First-principles data

[BEEF-vdW on rev-vdW-DF2 geometries] bare Cu(111), ordered monolayer of the carboxylic acid C7H5F9O2 (R-COOH → RCOO* + ½ H2, R = 1H,1H,2H,2H-perfluorohexyl) (remark: not checked against measurements; a small difference, which magnifies errors): differential reaction energy per molecule from 2.60 to 3.04 molecules/nm² (negative = favorable) = -1.6 eV, differential reaction energy per molecule from 3.04 to 3.64 molecules/nm² (negative = favorable) = -1.1 eV